PET-OMAD-S (machine-learned potential) run on MgHg₄SeTe₄ (space group Imm2) finished: shear modulus (Hill average) = 12.07 GPa, Young's modulus (Hill average) = 32.99 GPa, Poisson's ratio (Hill average) = 0.366, longitudinal speed of sound in a polycrystal = 2.830 km/s, transverse speed of sound in a polycrystal = 1.301 km/s, elastic Debye temperature = 136.1 K
GGA-PBEsol run on GeTe₂ (space group P4₂/mnm) finished: theoretical band gap = 0.00 eV; vs experimental value: GeTe2 (phase not stated): optical gap 0.82 eV (film, annealed at 100 °C, partly crystallised, Tauc plot)
BEEF-vdW run on intermetallic TaCr₂Mn (space group F-43m) finished: density of states within about 0.2 eV of the Fermi level = 0.690 states/eV per atom, mean Fermi velocity = 2.271 10⁵ m/s, shear modulus (Hill average) = 104.1 GPa, Young's modulus (Hill average) = 272.6 GPa, elastic constant C11 = 444.1 GPa, elastic constant C12 = 135.6 GPa
PET-MAD-S 1.6 (machine-learned potential) run on intermetallic CaRu₂Ga₃ (space group P6/mmm) finished: lowest optical phonon at the zone centre (negative if imaginary) = 113.4 cm⁻¹
r2SCAN+SOC run on Ti₂ZrC₃ (titanium zirconium carbide) (space group Immm) finished: density of states within about 0.2 eV of the Fermi level = 0.134 states/eV per atom
evGW@r2SCAN run on Cu₂PbGeCl₆ (space group R-3) finished: theoretical smallest direct gap = 3.367 eV
HSE06 run on Ni₁₀SnSi (nickel tin silicide) (space group C2/m) (remark: doubtful: the cell isn't fully relaxed) finished: magnetic moment = 0.52 μB per atom
GGA-PBEsol run on TiInSb (space group P4/nmm) finished: bulk modulus = 89 GPa
MACE-MPA-0 (machine-learned potential) run on Na2Pd3O4 (space group Immm), +2% uniaxial strain along [001], other dimensions held (remark: without LO-TO splitting) finished: highest zone-center phonon = 514 cm⁻¹
MACE-MPA-0 (machine-learned potential) run on KGeO₆I (space group P312), [1-100] axis strained uniaxially by +1.2% finished: volume = 15.7 Å³ per atom
GGA-PBEsol run on Cs₂LiScCl₆ (cesium lithium scandium chloride) (space group P-3m1) finished: hole mass (harmonic mean over directions) = 1.937 m_e, shear modulus (Hill average) = 6.71 GPa, Young's modulus (Hill average) = 17.48 GPa, elastic constant C11 = 28.32 GPa, elastic constant C12 = 9.69 GPa
GGA-PBEsol run on PbSiO₃ (space group Pm-3m), -4.5% biaxial (001) strain at constant perpendicular cell length finished: energy relative to the unstrained cell = 72.70 meV/atom, mean in-plane stress, positive in tension = -28.81 GPa